When face-centered cubic Rh(111) with a 0.25 ML homoepitaxial adlayer of randomly occupied lattice sites (mean over 2 configurations, 100 Å² surface unit cell) is calculated with PBEsol + Boltzmann transport (remark: the same calculation in r2SCAN missed its lab check), the diffuse scattering fraction 1 - p (0 for specular scattering) is 0.868 and the dρ/d(1/t) per surface in the thick-film limit is 4.53 μΩ cm nm.

We ran r2SCAN+rVV10 on P at the Se site of monolayer PdSe₂ in the pentagonal phase (free-standing) (remark: a lower bound, as the guest's own compounds aren't counted; not checked against measurements) and found that its formation energy of the defect in its neutral state, Se-rich, with P from black P is 0.60 eV and its formation energy of the defect in its neutral state, Pd-rich, with P from black P is 0.34 eV.

When gaseous LuF2⁻ (anion of: lutetium difluoride) is calculated with ωB97M-V//ωB97X-D3(BJ), the spin degeneracy of the electronic ground state is 1.

When gaseous SiEt3Cl⁺ (doublet, cation of: chlorotriethylsilane) is calculated with ωB97X-D3(BJ), the largest C–Si–Cl bond angle is 114 degrees.